DFT results

## orthorhombic Fe$_{3}$PtB$_{2}$ (space group #42), in the Fe$_{3}$NiB$_{2}$ lattice
DFT (r2SCAN) results
lowest optical phonon at the zone centre (negative if imaginary): 88.39 cm⁻¹

## tetragonal MgAlGaSnAs$_{4}$ (space group #82)
MACE-MPA-0 (machine-learned potential) results
lowest optical phonon at the zone centre (negative if imaginary): 72.25 cm⁻¹

## orthorhombic AuSn$_{2}$ (space group #58)
DFT (r2SCAN) results
lowest optical phonon at the zone centre (negative if imaginary): 48.99 cm⁻¹

## tetragonal Cs$_{2}$Li$_{4}$Br$_{5}$Cl (space group #121), pressure: 1.5 GPa
hybrid DFT (HSE06) results
lowest optical phonon at the zone centre (negative if imaginary): 51.51 cm⁻¹

## rhombohedral NaH$_{3}$N$_{3}$C$_{3}$O$_{3}$Cl (space group #160)
MACE-MPA-0 (machine-learned potential) results
lowest optical phonon at the zone centre (negative if imaginary): 53.98 cm⁻¹

## rhombohedral InAl$_{3}$As$_{2}$Sb$_{2}$ (space group #160)
DFT (LDA) results
lowest optical phonon at the zone centre (negative if imaginary): 40.36 cm⁻¹

## HgAl2SeTe3 (space group P1)
DFT (PBEsol) results
lowest optical phonon at the zone centre (negative if imaginary): 40.47 cm⁻¹

## hexagonal Sc$_{2}$GeS (space group #194)
DFT (r2SCAN) results
lowest optical phonon at the zone centre (negative if imaginary): 73.88 cm⁻¹

## orthorhombic TaPt (space group #51)
DFT (PBEsol) results
lowest optical phonon at the zone centre (negative if imaginary): 68.47 cm⁻¹
electron-phonon coupling constant λ: 0.421
electrons' mean free path at 300 K: 5.949 nm

## tetragonal MnAu$_{4}$ (space group #87)
DFT (r2SCAN) results
lowest optical phonon at the zone centre (negative if imaginary): 58.36 cm⁻¹

## zinc-blende ZnSe, under uniaxial strain of -1.5% in the [001] direction
DFT (LDA) results
lowest optical phonon at the zone centre (negative if imaginary): 218.6 cm⁻¹

## In3GaPAs3 (space group P3m1)
DFT (PBEsol) results
lowest optical phonon at the zone centre (negative if imaginary): 36.39 cm⁻¹